Computed values

Q: What does SCAN give for orthorhombic ordered Sn0.5Ge0.5Se (space group Pmn21, orthorhombic)?
A: The hole effective mass (harmonic mean over directions) is 0.222 m0.

Task: estimate the DFT (LDA) result for cubic Na2Zn3Te4 (space group P-43m, cubic) ((111) biaxial strain, ε_∥ = +1%, ε_⊥ = 0).
Answer: hole effective mass (harmonic mean over directions) 0.227 m0, E(ε) − E(0) 1.138 meV/atom and average of the two in-plane principal stresses (tension taken as positive) 0.775 GPa

Q: What does DFT-PBE give for rhombohedral La2YAlO6 (space group R-3, rhombohedral)?
A: The hole effective mass (harmonic mean over directions) is 1.458 m0.

Q: What does DFT-r2SCAN give for trigonal ordered GaP0.5As0.5 (space group P3m1, trigonal)?
A: The hole effective mass (harmonic mean over directions) is 0.179 m0.

Task: estimate the DFT-PBEsol result for tetragonal BST 50/50 (BaSrTi2O6) (space group P4/mmm, tetragonal) (remark: doubtful).
Answer: hole effective mass (harmonic mean over directions) 1.148 m0

Task: estimate the TPSS result for marcasite-type ruthenium diphosphide (space group Pnnm, orthorhombic) (uniaxial strain ∥ [100]: +1%).
Answer: hole effective mass (harmonic mean over directions) 0.259 m0

Q: What does DFT-r2SCAN give for Al3As2Sb (space group P3m1)?
A: The hole effective mass (harmonic mean over directions) is 0.257 m0, the G_Hill is 39.71 GPa, the polycrystalline Young's modulus (Hill) is 99.50 GPa, the elastic constant C11 is 126.1 GPa and the elastic constant C12 is 39.77 GPa.

Task: estimate the rVV10 result for B6N5As (space group R32).
Answer: hole effective mass (harmonic mean over directions) 0.432 m0

Task: estimate the rSCAN result for a 2D slab of tin(II) oxide (SnO) (uniaxially strained in-plane by +1%, normal to a shortest lattice vector) (remark: doubtful: it relaxed to a cell whose proportions differ from the given one's by over 8%).
Answer: hole effective mass (harmonic mean over directions) 1.107 m0, E(ε) − E(0) 0.084 meV/atom and in-plane uniaxial stress (+ tensile, − compressive) 0.058 N/m

Task: estimate the DFT-PBEsol result for monoclinic ordered In0.75Al0.25N (space group Pm, monoclinic) (under biaxial strain of +1.5% in the (100) plane).
Answer: hole effective mass (harmonic mean over directions) 0.164 m0, E(ε) − E(0) 5.119 meV/atom and average of the two in-plane principal stresses (tension taken as positive) 4.084 GPa

Task: estimate the DFT-PBE result for monoclinic Sc2AlN3 (space group C2/m, monoclinic).
Answer: hole effective mass (harmonic mean over directions) 0.424 m0

Task: estimate the DFT-PBE result for RbKH2 (space group P4/mmm).
Answer: hole effective mass (harmonic mean over directions) 0.984 m0, G_Hill 9.52 GPa, polycrystalline Young's modulus (Hill) 22.86 GPa, elastic constant C11 25.14 GPa and elastic constant C12 7.30 GPa